{"formula": "B20 ruthenium monosilicide", "xc": "GGA-PBEsol", "lowest optical phonon frequency at Γ (imaginary shown as negative) [cm⁻¹]": 160.7}